First-principles data

r²SCAN run on WPt (Amm2), Pd substituting for Pt (next to 4 Pt and 8 W), 1 in 18 finished: ΔE_sub = 0.56 eV
HSE06 run on SrAg4Zn (P3m1), Ca substituting for Sr, 1 in 9 finished: ΔE_sub = 0.11 eV
HSE06 run on orthorhombic La2OS2 (Ibam), P incorporated on the O sublattice, sublattice concentration 1/6 (remark: doubtful: it includes the strain energy of another functional's geometry) finished: ΔE_sub = 7.17 eV
HSE06 run on ZrTaCSn (P-3m1), B substituting for C (next to 6 Zr), 1 in 8 (remark: doubtful) finished: ΔE_sub = 0.77 eV
r2SCAN+rVV10 run on tetragonal AlZn2LiO4 (I-42m), Pb incorporated on the Al sublattice, sublattice concentration 1/5 finished: ΔE_sub = 6.85 eV
LDA run on tetragonal CdBeSe2 (I-42d), Mg incorporated on the Be sublattice, sublattice concentration 1/8 (remark: doubtful: it includes the strain energy of another functional's geometry) finished: ΔE_sub = -0.66 eV
vdW-DF-cx run on K2As3 (Fmmm), Ba substituting for K (8-fold site), 1 in 12 (remark: doubtful: it includes the strain energy of another functional's geometry) finished: ΔE_sub = -0.76 eV
MACE-MPA-0 (machine-learned potential) run on chalcopyrite ZnGeP2 (I-42d), Rh incorporated on the Ge sublattice, sublattice concentration 1/10 finished: ΔE_sub = 0.03 eV
LDA run on monoclinic HfAg2RbCsSe4 (P2), Ta incorporated on the Hf sublattice, sublattice concentration 1/4 (remark: doubtful: it includes the strain energy of another functional's geometry) finished: ΔE_sub = 2.86 eV
SCAN+rVV10 run on hexagonal Al2Pt3Mg3 (P6_3/mcm), In incorporated on the Mg sublattice, sublattice concentration 1/12 (remark: doubtful: it includes the strain energy of another functional's geometry) finished: ΔE_sub = 0.37 eV
PBEsol run on rhombohedral Ti5C4O (R-3m), P incorporated on the C sublattice (site 1 of 2), sublattice concentration 1/16 finished: ΔE_sub = 1.41 eV
LAK run on Ti5Se4 (I4/m), Ir substituting for Ti (12-fold site), 1 in 15 (remark: doubtful: it includes the strain energy of another functional's geometry) finished: ΔE_sub = 0.49 eV